## ordered BaSe₀.₈S₀.₂ (space group Immm), positive charge carriers (holes)
HSE06 + spin-orbit coupling results
thermoelectric power at 600 K and a carrier density of 1e+18 cm⁻³: 651 uV/K
thermoelectric power at 600 K and a carrier density of 1e+19 cm⁻³: 453 uV/K
thermoelectric power at 600 K and a carrier density of 1e+20 cm⁻³: 263 uV/K
thermoelectric power at 600 K and a carrier density of 1e+21 cm⁻³: 115 uV/K

## ordered AgAlTe₀.₅Se₁.₅ (space group C2), electrons in the conduction band
HSE06 + spin-orbit coupling results
thermoelectric power at 600 K and a carrier density of 1e+18 cm⁻³: -355 uV/K
thermoelectric power at 600 K and a carrier density of 1e+19 cm⁻³: -171 uV/K
thermoelectric power at 600 K and a carrier density of 1e+20 cm⁻³: -53 uV/K

## InAlS₃ (space group Cmc2₁), positive charge carriers (holes)
HSE06 + spin-orbit coupling results
thermoelectric power at 600 K and a carrier density of 1e+18 cm⁻³: 698 uV/K
thermoelectric power at 600 K and a carrier density of 1e+19 cm⁻³: 500 uV/K
thermoelectric power at 600 K and a carrier density of 1e+20 cm⁻³: 306 uV/K
thermoelectric power at 600 K and a carrier density of 1e+21 cm⁻³: 132 uV/K

## CrVO4-type InPO₄ (space group Cmcm), electrons in the conduction band
HSE06 + spin-orbit coupling results
thermoelectric power at 600 K and a carrier density of 1e+18 cm⁻³: -460 uV/K
thermoelectric power at 600 K and a carrier density of 1e+19 cm⁻³: -266 uV/K
thermoelectric power at 600 K and a carrier density of 1e+20 cm⁻³: -101 uV/K

## Ba₃Ga₄O₉ (space group P1̄), electrons in the conduction band
r2SCAN + spin-orbit coupling results
thermoelectric power at 600 K and a carrier density of 1e+18 cm⁻³: -462 uV/K
thermoelectric power at 600 K and a carrier density of 1e+19 cm⁻³: -268 uV/K
thermoelectric power at 600 K and a carrier density of 1e+20 cm⁻³: -103 uV/K

## AgNbTeO₆ (space group P3̄1c), positive charge carriers (holes)
r2SCAN + spin-orbit coupling results
remark: The undoped crystal's own electrons and holes change the coefficient by 10 μV/K or more up to 10¹⁸ per cm³ at 600 K and up to 10¹⁹ at 900 K, and the second set's often at heavier doping and lower temperature too. Those values, of which some even have their sign reversed, hang on the gap, and on giving electrons and holes the same relaxation time. r2SCAN usually makes a gap too narrow. HSE06 gives these bands a gap of 1.99 eV
thermoelectric power at 600 K and a carrier density of 1e+18 cm⁻³: 721 uV/K
thermoelectric power at 600 K and a carrier density of 1e+19 cm⁻³: 575 uV/K
thermoelectric power at 600 K and a carrier density of 1e+20 cm⁻³: 378 uV/K
thermoelectric power at 600 K and a carrier density of 1e+21 cm⁻³: 187 uV/K

## ordered Hg₀.₅Cd₀.₅S (space group P4̄m2), electrons in the conduction band
HSE06 + spin-orbit coupling results
thermoelectric power at 600 K and a carrier density of 1e+18 cm⁻³: -315 uV/K
thermoelectric power at 600 K and a carrier density of 1e+19 cm⁻³: -141 uV/K
thermoelectric power at 600 K and a carrier density of 1e+20 cm⁻³: -45 uV/K

## BaNi₂S₄ (space group P2₁/m), positive charge carriers (holes)
r2SCAN + spin-orbit coupling results
remark: The undoped crystal's own electrons and holes change the coefficient by 10 μV/K or more up to 10¹⁸ per cm³ at 600 K and up to 10²⁰ at 900 K, and the second set's often at heavier doping and lower temperature too. Those values, of which some even have their sign reversed, hang on the gap, and on giving electrons and holes the same relaxation time. r2SCAN usually makes a gap too narrow. HSE06 gives these bands a gap of 1.95 eV
thermoelectric power at 600 K and a carrier density of 1e+18 cm⁻³: 520 uV/K
thermoelectric power at 600 K and a carrier density of 1e+19 cm⁻³: 540 uV/K
thermoelectric power at 600 K and a carrier density of 1e+20 cm⁻³: 345 uV/K
thermoelectric power at 600 K and a carrier density of 1e+21 cm⁻³: 154 uV/K

## BaAs₂F₈ (space group C2/m), positive charge carriers (holes)
r2SCAN + spin-orbit coupling results
thermoelectric power at 600 K and a carrier density of 1e+18 cm⁻³: 785 uV/K
thermoelectric power at 600 K and a carrier density of 1e+19 cm⁻³: 586 uV/K
thermoelectric power at 600 K and a carrier density of 1e+20 cm⁻³: 388 uV/K
thermoelectric power at 600 K and a carrier density of 1e+21 cm⁻³: 194 uV/K

## InAlO₃ (space group P6₃/mmc), electrons in the conduction band
HSE06 + spin-orbit coupling results
thermoelectric power at 600 K and a carrier density of 1e+18 cm⁻³: -427 uV/K
thermoelectric power at 600 K and a carrier density of 1e+19 cm⁻³: -234 uV/K
thermoelectric power at 600 K and a carrier density of 1e+20 cm⁻³: -85 uV/K

## CaZnOSe (space group P6₃mc), electrons in the conduction band
r2SCAN + spin-orbit coupling results
thermoelectric power at 600 K and a carrier density of 1e+18 cm⁻³: -398 uV/K
thermoelectric power at 600 K and a carrier density of 1e+19 cm⁻³: -208 uV/K
thermoelectric power at 600 K and a carrier density of 1e+20 cm⁻³: -71 uV/K

## Sr₆CaSn(BO₃)₆ (space group R3̄), electrons in the conduction band
HSE06 + spin-orbit coupling results
thermoelectric power at 600 K and a carrier density of 1e+18 cm⁻³: -526 uV/K
thermoelectric power at 600 K and a carrier density of 1e+19 cm⁻³: -330 uV/K
thermoelectric power at 600 K and a carrier density of 1e+20 cm⁻³: -149 uV/K
thermoelectric power at 600 K and a carrier density of 1e+21 cm⁻³: -31 uV/K

## MgGa2Se2S2 (space group R-3m), holes
HSE06 + spin-orbit coupling results
thermoelectric power at 600 K and a carrier density of 1e+18 cm⁻³: 731 uV/K
thermoelectric power at 600 K and a carrier density of 1e+19 cm⁻³: 533 uV/K
thermoelectric power at 600 K and a carrier density of 1e+20 cm⁻³: 337 uV/K
thermoelectric power at 600 K and a carrier density of 1e+21 cm⁻³: 149 uV/K

## ScTaS4 (space group P2/m), holes
r2SCAN + spin-orbit coupling results
remark: The undoped crystal's own electrons and holes change the coefficient by 10 μV/K or more up to 10¹⁸ per cm³ at 300 K, up to 10¹⁹ at 600 K and up to 10²⁰ at 900 K, and the second set's often at heavier doping and lower temperature too. Those values, of which some even have their sign reversed, hang on the gap, and on giving electrons and holes the same relaxation time. r2SCAN usually makes a gap too narrow. HSE06 gives these bands a gap of 0.70 eV
thermoelectric power at 600 K and a carrier density of 1e+18 cm⁻³: -48 uV/K
thermoelectric power at 600 K and a carrier density of 1e+19 cm⁻³: 183 uV/K
thermoelectric power at 600 K and a carrier density of 1e+20 cm⁻³: 249 uV/K
thermoelectric power at 600 K and a carrier density of 1e+21 cm⁻³: 92 uV/K

## Ag₂BeSnSe₄ (space group I4̄2m), electrons in the conduction band
r2SCAN + spin-orbit coupling results
remark: The undoped crystal's own electrons and holes change the coefficient by 10 μV/K or more up to 10¹⁹ per cm³ at 600 K and up to 10¹⁹ at 900 K, and the second set's often at heavier doping and lower temperature too. Those values hang on the gap, and on giving electrons and holes the same relaxation time. r2SCAN usually makes a gap too narrow. HSE06 gives these bands a gap of 0.64 eV
thermoelectric power at 600 K and a carrier density of 1e+18 cm⁻³: -122 uV/K
thermoelectric power at 600 K and a carrier density of 1e+19 cm⁻³: -147 uV/K
thermoelectric power at 600 K and a carrier density of 1e+20 cm⁻³: -114 uV/K

## PbGe4O9 (space group C2), electrons
HSE06 + spin-orbit coupling results
thermoelectric power at 600 K and a carrier density of 1e+18 cm⁻³: -724 uV/K
thermoelectric power at 600 K and a carrier density of 1e+19 cm⁻³: -525 uV/K
thermoelectric power at 600 K and a carrier density of 1e+20 cm⁻³: -328 uV/K
thermoelectric power at 600 K and a carrier density of 1e+21 cm⁻³: -138 uV/K

## Sb₄Se₃ (space group R3̄m), electrons in the conduction band
HSE06 + spin-orbit coupling results
thermoelectric power at 600 K and a carrier density of 1e+18 cm⁻³: 35 uV/K
thermoelectric power at 600 K and a carrier density of 1e+19 cm⁻³: 36 uV/K
thermoelectric power at 600 K and a carrier density of 1e+20 cm⁻³: 32 uV/K
thermoelectric power at 600 K and a carrier density of 1e+21 cm⁻³: -63 uV/K

## SrLa₂O₄ (space group Cmcm), electrons in the conduction band
HSE06 + spin-orbit coupling results
thermoelectric power at 600 K and a carrier density of 1e+18 cm⁻³: -566 uV/K
thermoelectric power at 600 K and a carrier density of 1e+19 cm⁻³: -369 uV/K
thermoelectric power at 600 K and a carrier density of 1e+20 cm⁻³: -181 uV/K
thermoelectric power at 600 K and a carrier density of 1e+21 cm⁻³: -54 uV/K

## YAgO₂ (space group P6₃/mmc), positive charge carriers (holes)
r2SCAN + spin-orbit coupling results
thermoelectric power at 600 K and a carrier density of 1e+18 cm⁻³: 845 uV/K
thermoelectric power at 600 K and a carrier density of 1e+19 cm⁻³: 647 uV/K
thermoelectric power at 600 K and a carrier density of 1e+20 cm⁻³: 448 uV/K
thermoelectric power at 600 K and a carrier density of 1e+21 cm⁻³: 248 uV/K

## ordered CuIn₀.₅Al₀.₅SeS (space group C2), electrons in the conduction band
HSE06 + spin-orbit coupling results
thermoelectric power at 600 K and a carrier density of 1e+18 cm⁻³: -365 uV/K
thermoelectric power at 600 K and a carrier density of 1e+19 cm⁻³: -181 uV/K
thermoelectric power at 600 K and a carrier density of 1e+20 cm⁻³: -58 uV/K

## 2H beta-GaSe, positive charge carriers (holes)
HSE06 + spin-orbit coupling results
thermoelectric power at 600 K and a carrier density of 1e+18 cm⁻³: 524 uV/K
thermoelectric power at 600 K and a carrier density of 1e+19 cm⁻³: 327 uV/K
thermoelectric power at 600 K and a carrier density of 1e+20 cm⁻³: 148 uV/K
thermoelectric power at 600 K and a carrier density of 1e+21 cm⁻³: 16 uV/K

## Sr6SbP3 (space group P21/m), electrons
HSE06 + spin-orbit coupling results
thermoelectric power at 600 K and a carrier density of 1e+18 cm⁻³: -436 uV/K
thermoelectric power at 600 K and a carrier density of 1e+19 cm⁻³: -251 uV/K
thermoelectric power at 600 K and a carrier density of 1e+20 cm⁻³: -142 uV/K
thermoelectric power at 600 K and a carrier density of 1e+21 cm⁻³: -82 uV/K

## Na₃NpO₄(OH)₂ (space group Fdd2), positive charge carriers (holes)
r2SCAN + spin-orbit coupling results
remark: The undoped crystal's own electrons and holes change the coefficient by 10 μV/K or more up to 10¹⁸ per cm³ at 900 K, and the second set's often at heavier doping and lower temperature too. Those values hang on the gap, and on giving electrons and holes the same relaxation time. r2SCAN usually makes a gap too narrow. HSE06 gives these bands a gap of 3.14 eV; The holes are so heavy that they may hop rather than move in bands, which the calculation assumes
thermoelectric power at 600 K and a carrier density of 1e+18 cm⁻³: 759 uV/K
thermoelectric power at 600 K and a carrier density of 1e+19 cm⁻³: 560 uV/K
thermoelectric power at 600 K and a carrier density of 1e+20 cm⁻³: 362 uV/K
thermoelectric power at 600 K and a carrier density of 1e+21 cm⁻³: 164 uV/K

## Ba₂SrTeO₆ (space group R3̄), positive charge carriers (holes)
HSE06 + spin-orbit coupling results
thermoelectric power at 600 K and a carrier density of 1e+18 cm⁻³: 842 uV/K
thermoelectric power at 600 K and a carrier density of 1e+19 cm⁻³: 644 uV/K
thermoelectric power at 600 K and a carrier density of 1e+20 cm⁻³: 446 uV/K
thermoelectric power at 600 K and a carrier density of 1e+21 cm⁻³: 248 uV/K

## BaAl2O4 (space group Ama2), electrons
HSE06 + spin-orbit coupling results
thermoelectric power at 600 K and a carrier density of 1e+18 cm⁻³: -482 uV/K
thermoelectric power at 600 K and a carrier density of 1e+19 cm⁻³: -286 uV/K
thermoelectric power at 600 K and a carrier density of 1e+20 cm⁻³: -115 uV/K

## ordered Mg₂.₅Zn₀.₅N₂ (space group Pmmn), positive charge carriers (holes)
r2SCAN + spin-orbit coupling results
thermoelectric power at 600 K and a carrier density of 1e+18 cm⁻³: 739 uV/K
thermoelectric power at 600 K and a carrier density of 1e+19 cm⁻³: 541 uV/K
thermoelectric power at 600 K and a carrier density of 1e+20 cm⁻³: 343 uV/K
thermoelectric power at 600 K and a carrier density of 1e+21 cm⁻³: 150 uV/K

## BaYCuTe₃ (space group Cmcm), electrons in the conduction band
HSE06 + spin-orbit coupling results
thermoelectric power at 600 K and a carrier density of 1e+18 cm⁻³: -495 uV/K
thermoelectric power at 600 K and a carrier density of 1e+19 cm⁻³: -300 uV/K
thermoelectric power at 600 K and a carrier density of 1e+20 cm⁻³: -126 uV/K

## YPt₂B (space group P6₂22), electrons in the conduction band
r2SCAN + spin-orbit coupling results
remark: The undoped crystal's own electrons and holes change the coefficient by 10 μV/K or more up to 10²⁰ per cm³ at 300 K, up to 10²¹ at 600 K and up to 10²¹ at 900 K, and the second set's often at heavier doping and lower temperature too. Those values hang on the overlap, and on giving electrons and holes the same relaxation time. r2SCAN can close a real gap. HSE06 gives these bands no gap
thermoelectric power at 600 K and a carrier density of 1e+18 cm⁻³: -18 uV/K
thermoelectric power at 600 K and a carrier density of 1e+19 cm⁻³: -18 uV/K
thermoelectric power at 600 K and a carrier density of 1e+20 cm⁻³: -22 uV/K
thermoelectric power at 600 K and a carrier density of 1e+21 cm⁻³: -47 uV/K

## Ga7AlSb8 (space group F-43m), electrons
HSE06 + spin-orbit coupling results
thermoelectric power at 600 K and a carrier density of 1e+18 cm⁻³: -439 uV/K
thermoelectric power at 600 K and a carrier density of 1e+19 cm⁻³: -273 uV/K
thermoelectric power at 600 K and a carrier density of 1e+20 cm⁻³: -129 uV/K

## Cu2HgSiS4 (space group Pmn21), holes
r2SCAN + spin-orbit coupling results
remark: The undoped crystal's own electrons and holes change the coefficient by 10 μV/K or more up to 10¹⁸ per cm³ at 600 K and up to 10¹⁹ at 900 K, and the second set's often at heavier doping and lower temperature too. Those values, of which some even have their sign reversed, hang on the gap, and on giving electrons and holes the same relaxation time. r2SCAN usually makes a gap too narrow. HSE06 gives these bands a gap of 1.64 eV
thermoelectric power at 600 K and a carrier density of 1e+18 cm⁻³: 678 uV/K
thermoelectric power at 600 K and a carrier density of 1e+19 cm⁻³: 492 uV/K
thermoelectric power at 600 K and a carrier density of 1e+20 cm⁻³: 302 uV/K
thermoelectric power at 600 K and a carrier density of 1e+21 cm⁻³: 145 uV/K

## KScF4 (space group C2/m), electrons
r2SCAN + spin-orbit coupling results
thermoelectric power at 600 K and a carrier density of 1e+18 cm⁻³: -704 uV/K
thermoelectric power at 600 K and a carrier density of 1e+19 cm⁻³: -505 uV/K
thermoelectric power at 600 K and a carrier density of 1e+20 cm⁻³: -305 uV/K
thermoelectric power at 600 K and a carrier density of 1e+21 cm⁻³: -98 uV/K

## Ba2Ag2SbP (space group P-6m2), holes
r2SCAN + spin-orbit coupling results
remark: The undoped crystal's own electrons and holes change the coefficient by 10 μV/K or more up to 10¹⁸ per cm³ at 300 K, up to 10¹⁹ at 600 K and up to 10²⁰ at 900 K, and the second set's often at heavier doping and lower temperature too. Those values hang on the gap, and on giving electrons and holes the same relaxation time. r2SCAN usually makes a gap too narrow. HSE06 gives these bands a gap of 0.38 eV
thermoelectric power at 600 K and a carrier density of 1e+18 cm⁻³: 21 uV/K
thermoelectric power at 600 K and a carrier density of 1e+19 cm⁻³: 107 uV/K
thermoelectric power at 600 K and a carrier density of 1e+20 cm⁻³: 106 uV/K